Calculated properties

Sc(CH3C(O)CHC(CH2)O)(acac)2 adsorbed on Sc/Si-terminated ScSi(010) (axes c < a < b), acac: acetylacetonate / rev-vdW-DF2 (remark: this method missed its lab check; the program warned about an electronic state) / formation energy (against Sc(s), CH4(g), H2O(g) and H2(g)): 4.70 eV
AlClI* on Al/Rh-terminated RhAl(110) / rev-vdW-DF2 (remark: this method missed its lab check; a pose with a barely broken bond is lower; some starts fell apart, so it may be short-lived) / formation energy (against Al(s), HCl(g), HI(g) and H2(g)): -4.00 eV
MoI2 adsorbed on Mo/N-terminated β-Mo2N(001) / optB88-vdW//rev-vdW-DF2 (remark: the same calculation in rev-vdW-DF2 missed its lab check; the program warned about an electronic state) / formation energy (against Mo(s), HI(g) and H2(g)): -3.26 eV
interstitial O2 in an amorphous In–Ga–Zn oxide with atomic ratio In:Ga:Zn = 2:1:1, relative to O2 gas with EF at the conduction band minimum, for a void-adjacent site whose q = 0 configuration is triplet O2 with neither O metal-bound / HISS (remark: a learned potential made the glass; not checked against measurements, and a related check on crystals missed; without dispersion; one site in one model) / formation energy (charge 0): 0.08 eV / formation energy (charge -1): -0.43 eV / formation energy (charge -2): -0.51 eV
cyclo[CCHCHCHCH] adsorbed on Ni/Si-terminated NiSi(111) / optB88-vdW//rev-vdW-DF2 (remark: the same calculation in rev-vdW-DF2 missed its lab check) / formation energy (against CH4(g) and H2(g)): 5.22 eV
CH2CCHCCH2* on Al/Sc-terminated Al3Sc(111) / optB88-vdW//rev-vdW-DF2 (remark: the same calculation in rev-vdW-DF2 missed its lab check) / formation energy (against CH4(g) and H2(g)): 5.36 eV
RuO(Me-amd) on Ru(10-15), Me-amd: N,N'-dimethylacetamidinate / rev-vdW-DF2 (remark: this method missed its lab check) / formation energy (against Ru(s), CH4(g), NH3(g), H2O(g) and H2(g)): 1.92 eV
Cl_O in amorphous In-Ga-Zn-O (In:Ga:Zn = 1:1:2), at an O site originally bonded to In at 2.04 Å, Zn at 2.07 Å, Zn at 2.10 Å, In at 2.17 Å, Fermi level at the conduction band minimum, against ½Cl2 and ½O2 / HSE06 (relaxed in HSE06) (remark: a learned potential made the glass; not checked against measurements; one site in one model; includes a lasting rearrangement of the glass) / formation energy (charge +1): 0.86 eV / formation energy (charge -1): 1.58 eV